Calculated properties

* Si substitution for Cu at the (101)[010] symmetric tilt GB in CuAl₂ (θ phase), substituting for Cu on the boundary plane, one solute atom per 0.92 nm²: r²SCAN (remark: not checked against measurements; a lower structure of the clean boundary exists) segregation energy relative to a substitutional site in bulk CuAl₂ (negative = favorable segregation) 0.08 eV